Calculated properties

formula  symmetry  method  effective mass of holes in the b direction [m_0]  mh* at 11° from [10−1] [m_0]  mh* at 14° from [101] [m_0]
strontium lead manganese bromide (Sr₂PbMnBr₈)  P2/m, No. 10  r²SCAN+U+rVV10  0.85  0.95  3.5